[MS-PBEl] monoclinic PtIrCa4(001) surface [C2/c], 5.2 Å film (remark: doubtful: it includes the strain energy of another functional's geometry): specific surface energy = 0.5 J/m2
[r²SCAN] V3WAl2C2 [P3m1]: unit cell dimension a = 2.921 Å, cell length c = 13.21 Å
[LDA] tetragonal SnZn2Sc2 [P4/mbm] (remark: doubtful: it includes the strain energy of another functional's geometry): formation energy per atom = -0.5 eV per atom
[HISS] triclinic Cu4Ta5Ge4 [P-1], neutral antisite Ta on the Cu sublattice, 26-atom cell: D(E) averaged from about 0.4 eV below to about 0.4 eV above EF = 0.261 states/eV per atom
[r²SCAN] Ga3Al4P4As3 [R3m], S substituting for P (site 2 of 4), 1 in 12: unit cell dimension a = 3.938 Å, cell length c = 67.02 Å, mean distance between the dopant and its 4 nearest neighbours = 2.470 Å, relative change in volume per atom = 0.091 %
[EAM (force field)] Heusler AlPd2Ti(110) surface, 10.9 Å film: specific surface energy = 1.3 J/m2
[GGA-PBEsol] tetragonal NiCo2Fe2 [I4mm]: D(E) averaged from about 0.2 eV below to about 0.2 eV above EF = 1.083 states/eV per atom, spin polarization P close to the Fermi level = -37.51 %, VRH shear modulus G = 86.46 GPa, Young's modulus (Voigt–Reuss–Hill average) = 227.9 GPa, stiffness matrix element C11 = 371.2 GPa, stiffness matrix element C12 = 79.57 GPa
[rev-vdW-DF2] tetragonal Y8Ge5Te [I-4], neutral Te self-interstitial, 28-atom cell: D(E) averaged from about 0.4 eV below to about 0.4 eV above EF = 0.627 states/eV per atom
[r2SCAN+rVV10+SOC] tetragonal WFeO4Cl [P4/nmm], free-standing 2D crystal, 1 layer (remark: not the ground state): electron affinity χ = 6.4 eV
[r²SCAN] tetragonal SiO2 [I-42d], Cd at the Si position, 1 in 16: unit cell dimension a = 5.006 Å, cell length c = 7.338 Å, mean distance between the dopant and its 4 nearest neighbours = 2.074 Å, relative change in volume per atom = 2.686 %
[HSE] cubic GaInLa2(110) surface [Fm-3m], 10.8 Å film: workfunction = 2.9 eV
[PET-MAD-S 1.6 (machine-learned potential)] PdCu5Zn6 [Cmmm], (010) surface, 5.7 Å film: specific surface energy = 1.5 J/m2